DFT results

At the r2SCAN level, the 119Sn Mössbauer spectrum of In12GaSn3 in P4/mmm shows a mean IS (vs. CaSnO₃ or SnO₂) of 2.79 mm/s.
According to r2SCAN, Sn-119 Moessbauer spectrometry of intermetallic SrSn₂ in P6₃mc has a mean IS (vs. CaSnO₃ or SnO₂) of 2.09 mm/s.